{"compound": "diamond cubic silicon", "system": "Sc interstitial, charge +1, spin 1, about C3v symmetry, nucleus: Sc with 10 Si at 2.50 to 2.82 Å, part of the defect and with the most spin", "method": "DD-PBE0 on HSE06 geometries", "remark": "transition-metal guests' couplings missed their lab check; the ground state is unsure; the orbital term is left out, and may be large", "scandium-45 isotropic hyperfine constant [MHz]": -12.2, "⁴⁵Sc dipolar hyperfine coupling constant T (A∥ = a_iso + 2T) [MHz]": -3.63}